First-principles data

[r2SCAN+rVV10//rev-vdW-DF2] 1,3-C6H8 on CO-precovered Mo(110) (10.7 nm⁻²), 1.12 nm² cell, chd: 1,3-cyclohexadiene (remark: the same calculation in rev-vdW-DF2 missed its lab check on clean surfaces): adsorption energy E_ads (negative = bound) = -0.60 eV